First-principles data

Calculations on Pt2PdSi2 (P4/mbm) with PBEsol yield a density of electronic states g(E) within roughly 0.2 eV on either side of the Fermi level of 0.138 states/eV per atom.
Calculations on orthorhombic ruthenium dinitride (Pnnm, no. 58) with HSE06 yield a density of electronic states g(E) within roughly 0.2 eV on either side of the Fermi level of 0.203 states/eV per atom.
Calculations on rhombohedral CuO6Si2Zn (R3, no. 146) with PBEsol yield a density of electronic states g(E) within roughly 0.2 eV on either side of the Fermi level of 0.341 states/eV per atom, a spin polarization ratio near the Fermi energy of -99.87 % and a largest atomic spin magnetic moment of 0.619 Bohr magnetons.
With PBEsol, we obtain for trigonal OV2 (P-3m1, no. 164) (lattice fixed to that of Ti2O) a density of electronic states g(E) within roughly 0.2 eV on either side of the Fermi level of 1.282 states/eV per atom and an average Fermi velocity of 2.904 10⁵ m/s.